DFT results

compound; space group; theory; result
LiTa3Ir4Sb4; I-42m; r2SCAN meta-GGA; "effective mass of conduction electrons within the a–b plane 0.66 m_e; conduction-band effective mass along c 0.33 m_e"
Na3Pa3UN8; R-3m; r2SCAN meta-GGA; "effective mass of conduction electrons within the a–b plane 18 m_e; conduction-band effective mass along c 6.5 m_e"
Cs3AcV2O8; P-3m1; r2SCAN meta-GGA; "effective mass of conduction electrons within the a–b plane 1.3 m_e; conduction-band effective mass along c 2.2 m_e"
CsKNp2O7; P4/mmm; r2SCAN meta-GGA; effective mass of conduction electrons within the a–b plane 2.1 m_e
NaY(PO4)F; C2/m; r2SCAN meta-GGA; "electron mass in a direction 6° away from the perpendicular to the b–c plane 0.49 m_e; conduction-band effective mass along b 0.52 m_e; electron m* at 6° relative to the c axis 0.59 m_e"
Sr2CuO2Se; P4/mmm; r2SCAN meta-GGA; "effective mass of conduction electrons within the a–b plane 0.72 m_e; conduction-band effective mass along c 10 m_e"
BaCu2SnSeS3; P1; r2SCAN+rVV10; "electron m* at 2° relative to the c axis 0.22 m_e; conduction-band effective mass at 21° from [11−1] 0.29 m_e; conduction-band effective mass at 19° from [1−10] 0.53 m_e"
NaLuO2; R-3m; r2SCAN meta-GGA; "effective mass of conduction electrons within the a–b plane 0.39 m_e; conduction-band effective mass along c 0.43 m_e"
CsKAsP2; Fmmm; r2SCAN+rVV10; "conduction-band effective mass along c 0.26 m_e; me* along a 0.40 m_e; conduction-band effective mass along b 1.5 m_e"
Li2CoCrO4; P2/m; r2SCAN+U; "me* (8° from [100]) 1.3 m_e; conduction-band effective mass along b 1.9 m_e; me* at 8° from the ab-plane normal 3.3 m_e"
LiInSnSe4; I-4; r2SCAN+rVV10; "effective mass of conduction electrons within the a–b plane 0.24 m_e; conduction-band effective mass along c 0.34 m_e"
C15H10N4O2; P-1; r2SCAN+rVV10; "conduction-band effective mass at 5° from [1−10] 3.4 m_e; conduction-band effective mass at 15° from [110] 38 m_e"
GaPaV2O8; Cmmm; r2SCAN meta-GGA; "me* along a 8.2 m_e; conduction-band effective mass along b 14 m_e"
Rb3CePu2Se6; C2/m; r2SCAN+rVV10; "conduction-band effective mass along b 11 m_e; me* (2° from [100]) 14 m_e"
K3SiF7; P4/mbm; r2SCAN meta-GGA; "effective mass of conduction electrons within the a–b plane 0.55 m_e; conduction-band effective mass along c 0.56 m_e"
MgBi; P212121; r2SCAN+rVV10; "me* along a 0.061 m_e; conduction-band effective mass along b 0.11 m_e; conduction-band effective mass along c 0.13 m_e"
Na2TlNbS4; Fmm2; r2SCAN+rVV10; "conduction-band effective mass along c 1.1 m_e; conduction-band effective mass along b 1.2 m_e; me* along a 2.7 m_e"
ScInSe2; R-3m; r2SCAN+rVV10; "effective mass of conduction electrons within the a–b plane 0.68 m_e; conduction-band effective mass along c 3.4 m_e"
C7H7N3O6; P-1; r2SCAN+rVV10; "conduction-band effective mass at 5° from [101] 4.4 m_e; conduction-band effective mass at 26° from [10−1] 4.9 m_e; conduction-band effective mass 8° off the ac-plane normal 30 m_e"
Fr3RbS2; P-4m2; r2SCAN+rVV10; "effective mass of conduction electrons within the a–b plane 0.30 m_e; conduction-band effective mass along c 0.31 m_e"
Cs2Ca3(SO4)4; P21/c; r2SCAN meta-GGA; "me* (19° from [100]) 0.52 m_e; conduction-band effective mass along b 0.56 m_e; me* at 19° from the ab-plane normal 0.57 m_e"
Na3V3O8; C2/m; r2SCAN+U; "conduction-band effective mass along b 14 m_e; electron mass in a direction 4° away from the perpendicular to the b–c plane 33 m_e"
SrAl2(P2O7)2; P-1; r2SCAN meta-GGA; "me* (8° from [100]) 0.55 m_e; conduction-band effective mass 12° off the ac-plane normal 0.66 m_e; me* at 10° from the ab-plane normal 0.79 m_e"
C16H10I2O2; C2/c; r2SCAN+rVV10; "conduction-band effective mass along b 0.74 m_e; electron m* at 3° relative to the c axis 1.5 m_e; electron mass in a direction 3° away from the perpendicular to the b–c plane 26 m_e"
Ca2CdBiSb; Cmc21; r2SCAN+rVV10; "me* along a 0.13 m_e; conduction-band effective mass along c 0.88 m_e; conduction-band effective mass along b 1.2 m_e"
TlAc2PuO8; P2/m; r2SCAN meta-GGA; "conduction-band effective mass at 15° from [10−1] 15 m_e; electron mass in a direction 20° away from the perpendicular to the b–c plane 28 m_e"
Ba2BeNpS5; Cmc21; r2SCAN+rVV10; "me* along a 3.5 m_e; conduction-band effective mass along b 26 m_e"
SrTaSbO6; P-31c; r2SCAN meta-GGA; effective mass of conduction electrons within the a–b plane 0.56 m_e
Wadsley–Roth Nb9VO25; -; r2SCAN meta-GGA; "effective mass of conduction electrons within the a–b plane 9.0 m_e; conduction-band effective mass along c 0.64 m_e"
Al2Po3; Imm2; r2SCAN+rVV10; "me* along a 0.072 m_e; conduction-band effective mass along c 0.10 m_e; conduction-band effective mass along b 0.13 m_e"
SrBiPaO2; I4mm; r2SCAN meta-GGA; "effective mass of conduction electrons within the a–b plane 2.5 m_e; conduction-band effective mass along c 3.9 m_e"
K2LiLuAs2; Ibam; r2SCAN+rVV10; "conduction-band effective mass along c 0.53 m_e; me* along a 1.8 m_e; conduction-band effective mass along b 6.3 m_e"